DFT results

Task: estimate the r²SCAN+rVV10 result for Rb<sub>2</sub>Zr<sub>3</sub>Se<sub>5</sub> in P-3m1, #164.
Answer: density 5.49 g cm⁻³, formation energy with respect to competing phases 72 meV atom⁻¹, cohesion energy 4.83 eV/atom and density of states at the Fermi level 0.35 per eV per atom

Task: estimate the r2SCAN meta-GGA result for RbCd(NO<sub>2</sub>)<sub>3</sub> in R3, #146.
Answer: density 3.62 g cm⁻³, formation energy with respect to competing phases 98 meV atom⁻¹ and cohesion energy 3.73 eV/atom